Simulation summary

Q: What does r²SCAN+rVV10 give for C12H10Cl2N2Zn [P-1, no. 2]?
A: The N 2p orbital occupancy per atom is 3.6, the occupied N 2p band center relative to the valence band maximum is -4.83 eV, the H 1s orbital occupancy per atom is 0.7, the occupied H 1s band center relative to the valence band maximum is -5.71 eV, the Zn 3d orbital occupancy per atom is 10 and the occupied Zn 3d band center relative to the valence band maximum is -5.14 eV.

Task: estimate the r²SCAN+rVV10 result for C12H10Cl2HgN4 [P-1, no. 2].
Answer: H 1s orbital occupancy per atom 0.7, occupied H 1s band center relative to the valence band maximum -5.48 eV, Cl 3p orbital occupancy per atom 5.6 and occupied Cl 3p band center relative to the valence band maximum -1.38 eV

Q: What does r2SCAN give for Cm(BF4)3 [P6_3/m, no. 176]?
A: The number of electrons in occupied 6d states per curium atom is 0.9, the centre of the filled Cm 6d band with respect to the valence band maximum is -4.58 eV, the number of electrons in occupied 5f states per curium atom is 7.1, the centre of the filled Cm 5f band with respect to the valence band maximum is -0.12 eV, the B 2p orbital occupancy per atom is 0.8 and the occupied B 2p band center relative to the valence band maximum is -5.43 eV.

Task: estimate the r2SCAN result for LaScPd3 [P2_1/c, no. 14].
Answer: La 5d orbital occupancy per atom 2.1, centre of gravity of the occupied La 5d states with respect to the Fermi energy -2.44 eV, La 4f orbital occupancy per atom 0.2, centre of gravity of the occupied La 4f states with respect to the Fermi energy -2.41 eV, Sc 3d orbital occupancy per atom 1.7 and centre of gravity of the occupied Sc 3d states with respect to the Fermi energy -2.39 eV